Q: What does N12 give for a (100)-oriented orthorhombic Bi3SbS6 surface (#36) (thickness t = 10.9 Å) (remark: doubtful: the cells may differ in a second way, such as a distortion that only some of them made, so their differences needn't come from the stated change)?
A: The calculated E_gap is 1.81 eV.

Q: What does r²SCAN give for tetragonal AlPt4La2Ge3 (#115)?
A: The unit cell dimension a is 4.359 Å and the lattice parameter c is 10.22 Å.